Formula; Space group; Case; Functional; Remark; Result
Si-Ge bond breaking by HF2⁻(aq) in SiGe modeled as a SiH2(OH)-Ge(SiH3)3 cluster; -; 3 further explicit waters, etchant at 1 mol/L, associative path; ωB97M-V/SMD//B3LYP-D4; "this method missed its lab check; in ωB97M-V/SMD it lies below a neighboring minimum, so is no barrier from that side; the vibrations don't confirm a saddle"; ΔG_TS2 relative to the free reactants (Si-Ge breaking, T = 25 °C) 21.8 kJ/mol
bare W(110) slab; -; "reaction [C6H17NSi2]H* + Hf(NMe2)4 → [C6H17NSi2]Hf(NMe2)3* + HNMe2 (Hf(NMe2)4 = tetrakis(dimethylamido)hafnium) at a full inhibitor layer of hexamethyldisilazane (bound by SiMe3(NHSiMe3) → Si2C6H18N* + ½ H2; 2.0 per nm²), 1.48 nm² cell"; r²SCAN+rVV10; -; "shorter of the two reacting H-N distances at the TS 1.28 angstrom; longer reacting H–N bond distance at the saddle point 1.38 angstrom; shorter of the two reacting Hf-N distances at the TS 2.26 angstrom; longer reacting Hf–N bond distance at the saddle point 2.48 angstrom"
4H-SiC (P63mc) with Bi on 2.78% of the C sites (1.3×10²¹ cm⁻³); -; periodic array of neutral dopants, site beside 4 Si (hexagonal), at the undoped r2SCAN lattice, site symmetry 3m, no spin-orbit coupling; TASK on r²SCAN geometries; "not checked against measurements; another form is close in energy, and other methods may prefer it"; "mag. moment/dopant 0.68 μ_B; local magnetic moment of Bi 0.01 μ_B; magnetic moment on the ligands of Bi 0.08 μ_B"
underdense amorphous InGaZnO4 of density 5.53 g/cm³; -; "O atom (bonded to 1 Ga and 2 Zn; 2.67 Å from the defect) at interstitial H (charge -1; as a hydroxyl; nearest metals Ga at 2.2 Å, Zn at 2.4 Å, In at 2.7 Å, Ga at 2.8 Å and Zn at 2.9 Å)"; LAK on r²SCAN geometries; "such values missed their lab check; a learned potential made the glass; metals trap two of the electrons, and in HSE06 such forms are almost never as stable as charge +1; includes a lasting rearrangement of the glass"; ¹⁷O QCC (C_Q) 4.17 MHz
the reaction Ir(EtCp)* → Ir* + (EtCp)* on Ir(211); -; -; harmonic transition-state theory on RPBE//rev-vdW-DF2; "the saddle has no imaginary mode on a rigid slab; the barrier may be too low, as DFT didn't follow the whole path; a much lower path may exist"; "log₁₀ of the forward rate constant kf (s⁻¹) at 200 °C -1.0; log₁₀ of the forward rate constant kf (s⁻¹) at 300 °C 1.5; log₁₀ of the forward rate constant kf (s⁻¹) at 400 °C 3.3; log10 of the reverse rate constant in s⁻¹ at 300 °C, per site at unit coverages 1.8"
gaseous Li(MeCp); -; name: (methylcyclopentadienyl)lithium; ωB97M-V//ωB97X-D3(BJ); -; cation relaxation energy (E_relaxed − E_neutral geometry) -0.36 eV
gold (Au); Fm-3m; magnesium replacing gold at the intrinsic stacking fault on the (111) plane, relative to its site in the bulk; RPBE on rescaled r²SCAN geometries (VASP); not checked against measurements; "site energy ΔE in a hexagonal (ABA) stacking environment, 1.2 Å from the central plane of the planar defect -0.012 eV; relative energy of the site with local cubic stacking at a distance of 3.6 Å from the middle of the fault -0.009 eV"
gas-phase dissociative electron attachment e⁻ + LaCl2(NHMe) → LaCl2 + NHMe⁻; -; -; B2GP-PLYP-D3(BJ)//ωB97X-D3(BJ); not checked against measurements; minimum energy thermochemically required for the reaction at 0 K 3.53 eV
loss of one hydrogen atom from CH3* to give CH2* + H* on Rh(111) precovered with CH3 at 6.0 per nm²; -; 1.01 nm² cell; harmonic transition-state theory on rev-vdW-DF2; "this method missed its lab check on clean surfaces' barriers; the search may have missed a lower arrangement of the layer"; "log₁₀ of the forward rate constant kf (s⁻¹) at 200 °C 9.2; log₁₀ of the forward rate constant kf (s⁻¹) at 300 °C 9.9; log₁₀ of the forward rate constant kf (s⁻¹) at 400 °C 10.4; log10 of the reverse rate constant in s⁻¹ at 300 °C, per site at unit coverages 7.8"
non-crystalline Si4O5N2; -; reaction Si-O + NH3 → Si-NH2 + H-O of one molecule with one Si-O bond, at one 1.67 Å bond picked for a low transition state and for a low product, with the attacked Si bonded to 3 O and 1 N, and the leaving O to 2 Si at an angle of 91° to the bond; PBE0-D3(BJ) on r²SCAN+rVV10 geometries; "barely checked against measurements; a learned potential made the glass; probably about 0.2 eV too low, to judge by coupled cluster on molecules; the highest of 2 saddles"; transition state energy ETS (referenced to the free gas and pristine glass) 0.29 eV
aqueous-phase [WO(OH)3(H2O)2]; -; octahedral, doublet; ωB97M-V/SMD//B3LYP-D4 with 12 explicit outer waters; -; average total IAO charge on the outer-sphere water molecules 0.08 e
β-Si3N4(0001) with 6.0 NH2 and 6.0 NH per nm²; -; "band of the symmetric N-H stretch of hydrogen-bonded NH2 bonded to Si (one mode per cell) at the reacting site before the step N-MoF5* + N2H4 → N-MoF4(NHNH2)* + HF (earlier: MoF6 binds at N-H and loses F as HF; one surface proton had also moved), 1.5 nm² cell"; r²SCAN+rVV10; -; "average length of the stretching bonds 1.013 angstrom; Cartesian IFC between the bonded atoms in the bond direction 41.2 eV/Å²; H···N hydrogen bond distance 2.18 angstrom"
zirconium disilicide (ZrSi2); Cmcm; (111) face, outer planes as cut: Si/Si2/Si/Zr at depths of 0.0/0.8/1.6/1.7 Å, axes: 3.7 × 14.8 × 3.7 Å; RPBE//rev-vdW-DF2; not checked against measurements; γ_surf (at mid-range chemical potentials) 1.75 J/m^2
unsupported (111) nanosheet comprising 3 cationic layers of m-Hf0.5Zr0.5O2 (P21/c); -; Hf and Zr in alternate planes, in-plane lattice relaxed, with areas as cut, bare; r²SCAN+rVV10; this method missed its lab check; expansion (+) or contraction (−) of the 1–2 cation layer spacing relative to bulk (numbering starts at the outermost layer, both faces averaged) 1.6 %
single Ni-on-Al antisite defect 4.2 Å under the NiAl(110) surface with Al/Ni termination; -; -; BEEF-vdW on rescaled rev-vdW-DF2 geometries; the same calculation in rev-vdW-DF2 missed its lab check on pure metals; E_sub (Ni replacing Al, vs. solid Al and FM solid Ni) 1.08 eV
solid Al(C9H15N2)(Me)2 (C9H15N2 has SMILES CC(C)(C)NCc1ccc[n-]1); -; molecular crystal, space group P21/c, 4 formula units per primitive cell; r²SCAN+rVV10//rev-vdW-DF2; the same calculation in rev-vdW-DF2 missed its lab check on differences between like compounds; "E_sub (no ZPE or thermal corrections) 120.8 kJ/mol; ΔH_subl at 298 K (est., static energy less 2RT) 115.8 kJ/mol"
HI adsorbed at the Si-terminated (011) face of MnP-structured RhSi, with axes b < a < c; -; -; rev-vdW-DF2; "this method missed its lab check on binding energies; some starts fell apart, so it may be short-lived"; "harmonic Gibbs free energy of adsorption at 10 Pa and 200 °C 0.59 eV; harmonic Gibbs free energy of adsorption at 10 Pa and 300 °C 0.80 eV; harmonic Gibbs free energy of adsorption at 10 Pa and 400 °C 1.01 eV"
gallium nitride (GaN); F-43m; antimony replacing gallium at the intrinsic stacking fault on the (111) plane, charge 0; DFT-r2SCAN; -; "Bader charge on Sb at the site closest to the fault plane 1.59 e; d_min(Sb–X) at the site nearest the fault plane, X = any neighboring atom 2.131 angstrom; net atomic charge of Sb from Bader analysis, far from the fault 1.60 e; nearest-neighbor distance of Sb far from the fault 2.141 angstrom; relaxation volume at a bulk-like site far from the fault plane 10.6 Å³"
amorphous Al2O3 with 7.2 OH per nm²; -; "reaction [C4H10O3P]* + Mo(cht)(CO)3 → [C4H10O3P]Mo(cht)(CO)2* + CO (Mo(cht)(CO)3 = tricarbonyl(cycloheptatriene)molybdenum) at a full inhibitor layer of butylphosphonic acid (bound by BuPO3H2 + OH* → PC4H10O3* + H2O; 5.4 per nm²), 1.11 nm² cell"; rev-vdW-DF2//r²SCAN+rVV10; "not checked against measurements; one patch of a glass that a learned potential made; the reference layer relaxed to a lower form; the slab has a lower form"; "ΔE, separated reactants → adsorbed products 2.08 eV; reaction energy to the fully separated products, referenced to the separated reactants 2.09 eV"
uncovered Mo(110) surface; -; reaction GaMe3 → GaMe2* + Me* (dissociative adsorption), 1.12 nm² cell; r²SCAN+rVV10; not checked against measurements; "E_ads of the unreacted molecule (negative = bound) -1.99 eV; E(product) − E(separated reactants) -2.83 eV"
one Sr interstitial in organosilicate glass (SiCOH) with one CH3 per Si; -; charge +1, Fermi level at mid-gap, mean over cells' lowest sites; DD-PBE0 on r²SCAN geometries; "not checked against measurements; the glass is a bond-switching model"; solution energy with a gas-phase Sr atom as reference -1.79 eV
amorphous HfO2 with 6.7×10¹⁴ OH/cm²; -; reaction Si(nBu)(OH)3 → Si(nBu)(OH)2* + OH* (Si(nBu)(OH)3 = butyltrihydroxysilane), 1.19 nm² cell, gas at 10 Pa; transition-state theory on HSE06-D3(BJ)//r²SCAN+rVV10; "r2SCAN+rVV10 missed its lab check on sticking probabilities; one patch of a glass that a learned potential made; other bonds change too; the product can fall back, so it assumes a further step that takes 1 s; with estimated vibrations"; "log10(net TOF / s⁻¹) at 150 °C, without competing reactions -8.7; log10(net TOF / s⁻¹) at 250 °C, without competing reactions -7.0; log10(net TOF / s⁻¹) at 350 °C, without competing reactions -6.7; log10(net TOF / s⁻¹) at 450 °C, without competing reactions -7.9"
(101) face of α-cristobalite (SiO2) bearing 4.9 single silanols (≡Si–OH) per square nanometre; -; "reaction O-SiI3* + H → O-SiI2* + HI (ligand's removal by a hydrogen atom; following O-H* + SiI4 → O-SiI3* + HI; the grafted Si is bonded to one O of the surface), 1.63 nm² cell"; RPBE//r²SCAN+rVV10; not checked against measurements; "E_rxn (non-interacting reactants to non-interacting products) -0.61 eV; relative energy of the adsorbed product state before desorption (separated reactants = 0) -0.58 eV; energy change on desorption of the product molecule (adsorbed → gas) -0.03 eV"
O-adsorbed Ru(0001) (θ = 15.9 O/nm², initially adsorbate-free surface); -; 0.76 nm² cell; r²SCAN+rVV10; -; "mean Bader charge (added O bonded to 3 Ru, in an hcp hollow) -0.77 e; mean O-Ru bond length (added O bonded to 3 Ru, in an hcp hollow) 1.963 Å"